Simulation summary

At the rSCAN level, trigonal Au2LaP2Sr (P-3m1, trigonal) shows a density of states within about 0.2 eV of the Fermi level of 0.347 states/eV per atom.
At the DFT (PBEsol) level, tetragonal AgPt2Zn (P4/mmm, tetragonal) (pressure: 6 GPa) shows a density of states within about 0.2 eV of the Fermi level of 0.320 states/eV per atom.
At the DFT (r2SCAN) level, TiS (P63/mmc) (+3% shear strain between [11-20] and [1-100]) shows a density of states within about 0.2 eV of the Fermi level of 0.583 states/eV per atom, a mean Fermi velocity of 2.736 10⁵ m/s, an energy relative to the unstrained cell of 1.753 meV/atom and a shear stress of 1.587 GPa.
According to hybrid DFT (HSE06), cubic Cu4InLu (F-43m, cubic) (biaxial ε∥ = +1.2%, (001) plane) has a density of states within about 0.2 eV of the Fermi level of 0.092 states/eV per atom, an energy relative to the unstrained cell of 2.301 meV/atom and a mean in-plane stress, positive in tension of 2.015 GPa.
At the MS-B86bl level, orthorhombic MoSi2Ti3 (Fmm2, orthorhombic) (+1% axial strain in the [010] direction) shows a density of states within about 0.2 eV of the Fermi level of 0.766 states/eV per atom, an energy relative to the unstrained cell of 1.318 meV/atom and a uniaxial stress, positive in tension of 2.859 GPa.
According to rev-vdW-DF2, trigonal As2CsK2Rb3 (P3m1, trigonal) (under uniaxial strain of +2% in the [0001] direction, other dimensions fixed) has a density of states within about 0.2 eV of the Fermi level of 0.712 states/eV per atom.
According to DFT (r2SCAN), Ti5W3 (Cmmm) has a density of states within about 0.2 eV of the Fermi level of 1.143 states/eV per atom.
According to DFT (LDA), hexagonal C2Hf4InMg (P-6m2, hexagonal) has a density of states within about 0.2 eV of the Fermi level of 0.511 states/eV per atom.
At the DFT (LDA) level, WN (Pnma) shows a density of states within about 0.2 eV of the Fermi level of 0.390 states/eV per atom and an energy relative to the WC type structure of -120.2 meV/atom.
According to optB88-vdW, hexagonal Al3RhSc3Si2 (P-62m, hexagonal) has a density of states within about 0.2 eV of the Fermi level of 0.345 states/eV per atom.
According to hybrid DFT (HSE06), cubic Ag2HfIn (F-43m, cubic) has a density of states within about 0.2 eV of the Fermi level of 0.404 states/eV per atom and a mean Fermi velocity of 5.991 10⁵ m/s.
At the hybrid DFT (HSE06) level, orthorhombic CaGe2Sc (Amm2, orthorhombic) shows a density of states within about 0.2 eV of the Fermi level of 0.453 states/eV per atom and a mean Fermi velocity of 4.542 10⁵ m/s.